formula	system	functional	remark	result
adsorbate-free Ru(0001)	band of the rock of CH3 bonded to N (the 2nd highest in wavenumber of 3 such; one mode per cell) at the reacting site after the step SiMe3* → SiMe2* + Me* (earlier: SiMe3(NMe2) dissociates at its bond to NMe2), cell area 1.0 nm²	r2SCAN+rVV10	such values missed their lab check in r2SCAN+rVV10; the product may have lower forms	harmonic frequency 1113 cm^-1; harmonic frequency of the deuterated isotopologue (D replacing H) 911 cm^-1
adsorbate-free Mo(110)	band of the rock of CH3 bonded to Mo and Si (mixed with the rock of CH3 bonded to Si; the highest in wavenumber of 3 such; one mode per cell) at the reacting site before the step Cl* + SiMe3* → SiMe3Cl (earlier: SiMe3Cl dissociates at its bond to Cl), cell area 1.1 nm²	rev-vdW-DF2	such values missed their lab check in r2SCAN+rVV10	harmonic frequency 827 cm^-1
ZB ZnS(110) at a coverage of 1 H2S per top-layer Zn (2/3 as H2S*, 1/3 as SH* + H*)	gain peak (mostly the S-H stretch of hydrogen-bonded SH2 bonded to Zn) in the infrared difference spectrum (after less before, reacting groups only, field normal to the surface, 20 cm-1 line width) of the step S-H* + HfCl4 → S-HfCl3* + HCl, cell area 1.2 nm²	r2SCAN+rVV10	the product may have lower forms	harmonic frequency 2205 cm^-1
H–Si(100)(2×1) with one Si–H bond per dimer atom	band of the skeletal bend at C bonded to three C and Ru (mixed with the skeletal bend at Ru bonded to five C and two Si; the lower in wavenumber of 2 such; one mode per cell) at the reacting site after the step Si-H* + Ru(EtCp)(dmpd) → Si-Ru(EtCp)* + Hdmpd (dmpd = 2,4-dimethylpentadienyl), cell area 1.2 nm²	r2SCAN+rVV10	the product may have lower forms	harmonic frequency 441 cm^-1; harmonic frequency of the deuterated isotopologue (D replacing H) 401 cm^-1
A-type lanthanum oxide	Al-Ge pair (Al_La–Ge_La), charge -1, C1 but nearly Cs symmetry, local vibrational mode: the 2nd highest of 4, mainly a stretch of O-Al	PBEsol at r2SCAN's lattice	its lab check passed, but had no case like this	harmonic vibrational frequency 638 cm^-1
2H-molybdenum disulfide	vacancy-H pair (v_Mo–H_i), 2H polytype, at the measured lattice, charge -3, Cs symmetry, local vibrational mode: the highest of 3, mainly a stretch of S-H	DFT (PBEsol)	the structure may be metastable in r2SCAN	harmonic vibrational frequency 2390 cm^-1
wurtzite gallium nitride	Mn-Si pair (Mn_Ga–Si_Ga), charge +1, Cs symmetry, local vibrational mode: the 4th highest of 8, mainly a stretch of N-Si	DFT (r2SCAN)	may lie within the host's longitudinal optical band	harmonic vibrational frequency 766 cm^-1; harmonic frequency with the defect's ²⁸Si replaced by ³⁰Si 762 cm^-1; harmonic frequency ω with nitrogen-15 substituted for one nitrogen-14 atom at a distance of 1.79 Å from the defect's silicon 751 cm^-1
(101)-oriented alpha-cristobalite SiO2 with 4.9 Q3 Si-OH surface sites per nm²	band of the bend of CH bonded to two O (mixed with the antisymmetric O-C stretch of CH bonded to two O; the higher in wavenumber of 2 such; one mode per cell) at the reacting site after the step O-Ru(C5H5)* + HCOOH → O-Ru(O2CH)* + CpH (earlier: RuCp2 binds at O-H and loses Cp as CpH), cell area 1.6 nm²	rev-vdW-DF2	such values missed their lab check in r2SCAN+rVV10; the product may have lower forms	harmonic frequency 1244 cm^-1